Relaxed structures from a DFT study of Te on Si's site next to a vacancy of Si in Si (Fd-3m)

They can include metastable forms and reference structures, such as a clean host or a free molecule. Learned potentials proposed many of the starting structures, and made any amorphous part.

A periodic cell (Si254Te, charge -1, net moment 1 μB), relaxed in DD-r2SCAN (8.5% exact exchange):
255
Lattice="-10.8755 10.8755 10.8755 10.8755 -10.8755 10.8755 10.8755 10.8755 -10.8755" pbc="T T T"
Si 8.155 10.875 -8.157
Si 12.23 9.516 -6.806
Si 13.593 8.156 -5.453
Si 5.444 5.444 -5.431
Si 10.875 5.438 -5.439
Si 8.156 8.156 -5.44
Si 5.438 10.875 -5.437
Si 4.078 4.09 -4.072
Si 9.516 4.079 -4.076
Si 6.795 6.805 -4.072
Si 12.236 6.799 -4.087
Si 9.515 9.519 -4.086
Si 6.799 12.237 -4.081
Si 4.076 14.952 -4.075
Si 5.437 2.722 -2.718
Si 10.879 2.72 -2.718
Si 16.316 2.724 -2.72
Si 8.158 5.441 -2.718
Si 13.597 5.438 -2.727
Si 5.437 8.164 -2.714
Si 10.875 8.159 -2.727
Si 8.161 10.879 -2.72
Si 5.438 13.592 -2.717
Si 2.715 16.308 -2.712
Si 4.075 1.366 -1.356
Si 9.519 1.359 -1.358
Si 14.961 1.36 -1.358
Si 6.797 4.082 -1.359
Si 12.24 4.08 -1.361
Si 4.073 6.805 -1.357
Si 9.518 6.803 -1.361
Si 6.797 9.524 -1.358
Si 4.074 12.234 -1.36
Si 4.077 17.67 -1.357
Si 1.356 20.391 -1.357
Si 5.437 -0.001 0
Si 16.315 -0.002 0.002
Si 21.747 0.002 0.001
Si 2.708 2.731 -0.001
Si 8.154 2.717 -0.001
Si 13.599 2.72 -0.001
Si 5.435 5.442 -0.001
Si 10.869 5.432 -0.003
Si 13.535 8.098 -0.049
Si 2.71 8.163 0
Si 8.157 8.161 -0.001
Si 5.436 10.878 0.002
Si 2.711 13.59 0
Si 5.439 16.31 0.001
Si 2.716 19.03 0.002
Si 4.077 -1.36 1.358
Si 1.357 1.363 1.358
Si 6.796 1.358 1.36
Si 12.239 1.359 1.358
Si 17.674 1.361 1.359
Si 4.074 4.084 1.359
Si 9.512 4.075 1.359
Si 14.959 4.08 1.357
Si 1.347 6.807 1.362
Si 6.796 6.802 1.358
Si 12.22 6.783 1.374
Si 4.074 9.518 1.361
Si 9.517 9.522 1.357
Si 1.346 12.233 1.359
Si 6.798 12.236 1.359
Si 4.075 14.949 1.356
Si 1.353 17.667 1.356
Si 2.718 0.003 2.716
Si 8.158 -0.003 2.717
Si 13.595 -0.003 2.72
Si -0.001 2.724 2.718
Si 5.435 2.721 2.717
Si 10.877 2.717 2.716
Si 16.314 2.72 2.721
Si 2.712 5.444 2.717
Si 8.154 5.44 2.716
Si 13.595 5.429 2.72
Si -0.022 8.175 2.705
Si 5.435 8.158 2.72
Si 10.866 8.157 2.72
Si 2.711 10.876 2.718
Si 8.157 10.877 2.721
Si -0.01 13.595 2.721
Si 5.437 13.594 2.718
Si -2.719 16.304 2.721
Si 2.717 16.31 2.715
Si -0.004 19.031 2.715
Si 9.514 -4.074 4.081
Si 6.796 -1.358 4.078
Si 12.231 -1.359 4.081
Si 17.67 -1.362 4.076
Si -1.359 1.36 4.075
Si 4.08 1.359 4.078
Si 9.518 1.359 4.075
Si 14.953 1.36 4.08
Si -4.075 4.086 4.074
Si 1.363 4.077 4.081
Si 6.797 4.081 4.075
Si 12.232 4.076 4.083
Si -1.356 6.804 4.077
Si 4.078 6.794 4.081
Si 9.513 6.795 4.083
Si 14.937 6.79 4.095
Si 1.35 9.516 4.077
Si 6.797 9.515 4.08
Si 12.227 9.5 4.095
Si -4.04 9.553 4.084
Si -1.359 12.228 4.084
Si 4.075 12.233 4.076
Si -4.086 14.955 4.084
Si 1.356 14.951 4.074
Si -1.363 17.67 4.074
Si 4.077 17.668 4.07
Si 5.441 -5.433 5.435
Si 10.876 -5.435 5.437
Si 8.154 -2.715 5.442
Si 13.592 -2.723 5.436
Si 0.004 0.003 5.435
Si 5.438 0.001 5.439
Si 10.866 -0.003 5.443
Si -2.714 2.723 5.437
Si 2.722 2.717 5.442
Si 8.158 2.72 5.427
Si 13.59 2.715 5.443
Si -5.433 5.436 5.445
Si 0.002 5.439 5.437
Si 5.434 5.429 5.443
Si 10.872 5.435 5.442
Si -2.712 8.161 5.444
Si 2.715 8.155 5.436
Si 8.152 8.153 5.443
Si -5.437 10.877 5.442
Si 0.006 10.882 5.445
Si 5.436 10.876 5.438
Si -2.714 13.6 5.437
Si 2.718 13.594 5.436
Si 9.512 -6.785 6.802
Si 6.783 -4.064 6.8
Si 12.224 -4.07 6.803
Si 4.068 -1.369 6.783
Si 14.949 -1.359 6.797
Si 9.492 -1.344 6.812
Si 1.373 1.346 6.8
Si 6.805 1.368 6.788
Si 12.223 1.36 6.803
Si -1.347 4.074 6.802
Si 4.093 4.055 6.812
Si 9.512 4.074 6.799
Si -4.072 6.8 6.801
Si 1.367 6.787 6.803
Si 6.797 6.786 6.803
Si 12.23 6.792 6.805
Si -6.792 9.522 6.807
Si -1.349 9.517 6.804
Si 4.078 9.512 6.797
Si 9.513 9.514 6.801
Si -4.074 12.24 6.798
Si 1.367 12.233 6.804
Si 6.799 12.237 6.795
Si 4.08 14.953 6.79
Si 10.871 -8.148 8.158
Si 8.151 -5.415 8.159
Si 13.588 -5.429 8.159
Si 5.461 -2.667 8.163
Si 10.857 -2.708 8.16
Si 2.77 0.023 8.163
Si 8.111 -0.006 8.179
Si 13.587 -0.002 8.158
Si 0.022 2.714 8.159
Si 5.431 2.673 8.179
Si 10.857 2.71 8.169
Si -2.711 5.434 8.158
Si 2.729 5.42 8.16
Si 8.147 5.42 8.169
Si 5.435 8.15 8.158
Si -5.436 8.154 8.162
Si 0.008 8.15 8.159
Si 10.869 8.153 8.164
Si -8.159 10.878 8.162
Si -2.717 10.875 8.158
Si 2.726 10.875 8.161
Si 8.154 10.877 8.159
Si 9.513 -9.512 9.516
Si 6.797 -6.786 9.514
Si 12.218 -6.777 9.52
Si 4.095 -4.07 9.486
Si 9.463 -4.02 9.534
Si 12.221 -1.352 9.521
Si 1.367 -1.342 9.486
Si -1.349 1.36 9.514
Si 9.477 1.365 9.527
Si 1.417 4.026 9.534
Si 6.802 4.04 9.528
Si -4.075 4.076 9.516
Si 12.224 4.074 9.518
Si -1.34 6.78 9.52
Si 4.085 6.783 9.521
Si 9.511 6.787 9.518
Si -4.072 9.513 9.519
Si 1.366 9.512 9.519
Si 6.795 9.512 9.516
Si 6.597 -1.157 9.568
Si 4.28 1.16 9.568
Si 8.058 -2.594 10.828
Si 2.843 2.62 10.828
Si 8.154 -8.15 10.875
Si 5.434 -5.425 10.874
Si 10.846 -5.404 10.869
Si 0.012 -0.003 10.874
Si 10.851 0.005 10.875
Si -2.712 2.716 10.875
Si 8.095 2.658 10.936
Si 0.033 5.409 10.869
Si 5.443 5.414 10.875
Si 10.863 5.426 10.884
Si -2.708 8.147 10.874
Si 2.724 8.148 10.876
Si 8.151 8.149 10.876
Si 0.004 10.873 10.875
Te 4.318 -1.119 12.024
Si 6.65 1.213 12.129
Si 9.517 -6.789 12.232
Si 6.816 -4.056 12.206
Si 9.473 -1.334 12.239
Si 1.381 1.379 12.206
Si 4.103 4.035 12.239
Si -1.352 4.079 12.232
Si 9.491 4.054 12.224
Si -4.076 6.795 12.233
Si 1.369 6.785 12.237
Si 6.794 6.784 12.234
Si -1.355 9.512 12.235
Si 4.079 9.512 12.236
Si 9.511 9.513 12.231
Si 8.158 -5.425 13.587
Si 8.127 0.076 13.564
Si 0.012 2.721 13.587
Si 5.513 2.689 13.564
Si -2.714 5.438 13.593
Si 2.737 5.416 13.58
Si 5.438 8.149 13.593
Si -5.436 8.157 13.592
Si 0.006 8.15 13.593
Si 5.503 -2.769 13.67
Si 2.668 0.066 13.67
Si -1.353 1.364 14.949
Si 4.115 1.399 14.96
Si -4.078 4.079 14.951
Si 1.366 4.082 14.953
Si 4.077 6.789 14.953
Si 2.719 -2.718 16.334
Si -0.003 0.006 16.32
Si -2.715 2.724 16.313
Si 2.723 2.727 16.32
Si 1.361 1.366 17.677

A periodic cell (Si254Te, charge +1, net moment 1 μB), relaxed in r2SCAN:
255
Lattice="-10.8885 10.8885 10.8885 10.8885 -10.8885 10.8885 10.8885 10.8885 -10.8885" pbc="T T T"
Si 10.866 8.166 -8.157
Si 8.164 10.893 -8.162
Si 9.516 6.8 -6.797
Si 6.803 9.529 -6.804
Si 14.937 6.765 -6.747
Si 12.208 9.493 -6.747
Si 10.888 5.445 -5.442
Si 16.342 5.423 -5.415
Si 8.159 8.168 -5.44
Si 13.604 8.161 -5.401
Si 5.442 10.89 -5.443
Si 10.866 10.899 -5.415
Si 14.968 4.069 -4.066
Si 6.801 6.803 -4.083
Si 12.238 6.795 -4.062
Si 9.512 9.525 -4.066
Si 6.806 12.252 -4.085
Si 10.888 2.725 -2.727
Si 16.335 2.712 -2.713
Si 2.739 5.42 -2.715
Si 8.168 5.445 -2.727
Si 13.61 5.438 -2.71
Si 5.439 8.163 -2.722
Si 10.881 8.167 -2.71
Si 2.727 10.886 -2.719
Si 8.155 10.892 -2.713
Si 5.446 13.615 -2.724
Si 6.813 4.079 -1.372
Si 12.246 4.079 -1.356
Si 17.698 4.076 -1.358
Si 4.088 6.796 -1.358
Si 9.522 6.802 -1.356
Si 14.972 6.801 -1.354
Si 1.369 9.522 -1.358
Si 6.796 9.525 -1.358
Si 12.244 9.529 -1.354
Si 4.09 12.249 -1.362
Si 9.519 12.255 -1.358
Si 1.366 14.973 -1.361
Si 1.457 3.989 -1.349
Si 2.623 18.957 -0.064
Si 10.876 0.009 -0.003
Si 16.331 0 0.007
Si 2.903 2.562 -0.027
Si 8.168 2.725 -0.005
Si 13.607 2.715 0
Si 0.06 5.387 -0.001
Si 5.452 5.433 -0.003
Si 10.887 5.444 0.002
Si 16.336 5.437 0.001
Si 2.728 8.159 0.002
Si 8.158 8.164 0
Si 0.006 10.884 -0.001
Si 5.443 10.888 0.007
Si 10.88 10.893 0.001
Si 2.728 13.609 -0.004
Si 5.437 16.337 0.002
Si 0.004 21.77 0.002
Te 4.206 -1.236 1.282
Si 1.382 1.364 1.337
Si 14.967 -1.361 1.365
Si 20.41 -1.357 1.362
Si 9.498 -1.341 1.353
Si 6.838 1.394 1.382
Si 12.243 1.358 1.363
Si 17.694 1.365 1.365
Si -1.35 4.078 1.359
Si 4.102 4.055 1.353
Si 9.527 4.084 1.365
Si 14.97 4.075 1.357
Si 1.371 6.792 1.362
Si 6.801 6.8 1.363
Si 12.248 6.805 1.36
Si -1.354 9.52 1.357
Si 4.082 9.524 1.365
Si 9.519 9.527 1.357
Si 1.369 12.247 1.355
Si 6.808 12.251 1.365
Si 4.086 14.967 1.362
Si 1.33 17.664 1.397
Si 10.869 -2.712 2.713
Si 16.33 -2.722 2.725
Si 8.163 0.013 2.729
Si 13.606 -0.001 2.725
Si 0.014 2.724 2.719
Si 5.457 2.72 2.729
Si 10.883 2.718 2.724
Si 16.331 2.726 2.728
Si -2.716 5.443 2.721
Si 2.731 5.426 2.713
Si 8.161 5.439 2.724
Si 13.607 5.434 2.712
Si 0.004 8.159 2.72
Si 5.442 8.162 2.725
Si 10.878 8.164 2.712
Si 2.721 10.887 2.725
Si 8.169 10.888 2.728
Si 0.008 13.608 2.71
Si 5.448 13.61 2.727
Si 2.721 16.312 2.732
Si 5.51 -2.831 2.859
Si 2.612 0.067 2.86
Si 9.53 -4.079 4.086
Si 14.969 -4.086 4.085
Si 12.24 -1.362 4.083
Si 6.826 -1.344 4.12
Si -1.356 1.365 4.082
Si 4.1 1.383 4.12
Si 9.529 1.365 4.101
Si 14.97 1.361 4.084
Si -4.082 4.092 4.088
Si 1.364 4.087 4.086
Si 6.808 4.086 4.101
Si 12.247 4.08 4.082
Si -1.363 6.808 4.083
Si 4.081 6.797 4.082
Si 9.523 6.804 4.082
Si 14.97 6.795 4.063
Si 1.357 9.525 4.085
Si 6.804 9.527 4.084
Si 12.238 9.527 4.063
Si -1.351 12.248 4.062
Si 4.084 12.248 4.085
Si 1.355 14.961 4.091
Si 10.893 -5.447 5.447
Si 13.606 -2.728 5.444
Si -2.721 2.732 5.446
Si 13.609 2.722 5.443
Si -0.004 5.45 5.447
Si 10.883 5.44 5.44
Si -5.448 5.46 5.448
Si -2.729 8.175 5.44
Si 2.715 8.163 5.444
Si 8.165 8.166 5.443
Si 13.594 8.151 5.402
Si -0.008 10.892 5.443
Si 5.445 10.887 5.446
Si -2.702 13.632 5.398
Si 2.723 13.604 5.449
Si -5.442 16.326 5.443
Si 8.18 -2.73 5.467
Si 5.442 -0.002 5.474
Si 10.893 -0.002 5.455
Si 2.713 2.737 5.467
Si 8.166 2.723 5.457
Si 5.441 5.45 5.455
Si -4.056 12.278 6.739
Si 9.544 -6.813 6.813
Si 6.813 -4.089 6.822
Si 12.259 -4.099 6.813
Si 4.083 -1.361 6.832
Si 9.54 -1.364 6.821
Si 14.969 -1.363 6.803
Si 1.354 1.37 6.822
Si 6.808 1.365 6.822
Si 12.255 1.362 6.812
Si -1.37 4.101 6.813
Si 4.079 4.096 6.821
Si 9.529 4.086 6.813
Si 14.974 4.084 6.8
Si -4.093 6.834 6.814
Si 1.345 6.815 6.813
Si 6.805 6.812 6.812
Si 12.248 6.805 6.792
Si -1.379 9.537 6.805
Si 4.08 9.526 6.803
Si 9.527 9.531 6.8
Si 1.358 12.247 6.806
Si 6.807 12.252 6.803
Si -6.796 14.954 6.805
Si -1.361 14.972 6.799
Si -2.748 10.93 8.143
Si -5.404 13.586 8.143
Si 8.181 -5.457 8.175
Si 5.45 -2.728 8.181
Si 10.902 -2.736 8.174
Si 2.715 0.007 8.181
Si 8.171 -0.004 8.176
Si -0.014 2.738 8.175
Si 5.439 2.728 8.176
Si 10.891 2.722 8.169
Si 8.165 5.448 8.169
Si 13.606 5.443 8.154
Si -2.738 5.473 8.173
Si 2.708 5.459 8.174
Si -5.464 8.23 8.162
Si -0.026 8.185 8.173
Si 5.441 8.172 8.169
Si 10.886 8.163 8.154
Si -8.104 10.87 8.161
Si 2.718 10.884 8.166
Si 8.169 10.891 8.165
Si 9.566 -4.12 9.533
Si 6.817 -1.371 9.535
Si 4.073 1.374 9.535
Si 9.532 1.361 9.532
Si -4.086 4.092 9.527
Si 1.323 4.123 9.533
Si 6.804 4.089 9.532
Si -6.79 6.805 9.502
Si 4.077 6.814 9.531
Si 9.527 6.811 9.528
Si -1.456 6.902 9.539
Si 1.351 9.533 9.531
Si 6.804 9.536 9.527
Si -4.314 9.815 9.493
Si -6.519 12.019 9.492
Si 4.08 12.241 9.531
Si -1.366 12.258 9.517
Si 8.173 -8.171 10.892
Si 2.721 -2.723 10.889
Si 8.19 -2.745 10.888
Si 5.443 0 10.888
Si -2.728 2.73 10.892
Si 2.698 2.747 10.888
Si 8.164 2.721 10.886
Si 10.877 5.434 10.883
Si -0.059 5.506 10.888
Si 5.439 5.451 10.887
Si 2.714 8.173 10.891
Si 8.164 8.173 10.884
Si -2.883 8.348 10.862
Si 6.811 -4.09 12.245
Si 4.082 -1.361 12.245
Si 1.353 1.368 12.245
Si 6.804 1.361 12.246
Si -1.367 4.095 12.247
Si 4.075 4.092 12.245
Si 9.522 4.078 12.25
Si -4.081 6.828 12.225
Si 6.802 6.814 12.244
Si 1.347 6.816 12.25
Si 5.446 -2.726 13.6
Si 2.717 0.003 13.6
Si 8.169 -0.003 13.599
Si -0.003 2.729 13.61
Si 5.44 2.726 13.599
Si 2.714 5.449 13.608
Si -2.722 5.459 13.607
Si 8.162 5.453 13.598
Si 6.805 -1.361 14.957
Si -1.354 1.363 14.976
Si 4.082 1.361 14.957
Si -4.081 4.09 14.97
Si 1.362 4.082 14.972
Si 6.802 4.094 14.951
Si 0.015 -0.003 16.337
Si 5.447 0.003 16.312
Si -2.714 2.725 16.334
Si 2.729 2.717 16.329
Si 4.062 -1.381 17.633
Si 1.389 1.353 17.703
Si 0.027 2.707 19.061
Si 1.359 -1.345 20.39
Si -1.353 1.359 20.415
